DFT (PBEsol) predicts that the (311) surface of VRh3 (Pm-3m) (6.8 Å film) has a surface energy of 3.05 J/m².
MS1 gives the hexagonal VAu3 (10-10) surface (P6_3/mmc) (slab thickness = 9.9 Å) (remark: not the ground state; doubtful: it includes the strain energy of another functional's geometry) a surface energy of 0.93 J/m².
HISS gives the cubic YFeF6 (001) surface (Fm-3m) (slab thickness = 8.2 Å) (remark: doubtful: it includes the strain energy of another functional's geometry) a surface energy of 0.61 J/m².
DFT-LDA predicts that the rhombohedral CdAl4As4Se (11-20) surface (R3m) (slab thickness = 8.1 Å) (remark: doubtful: it includes the strain energy of another functional's geometry) has a surface energy of 0.76 J/m².